CGe in R$\bar{3}$m, No. 166, +2% uniaxial strain along [1-100]
functional: LDA
harmonic average of the effective mass of holes over crystal directions: 0.308 m0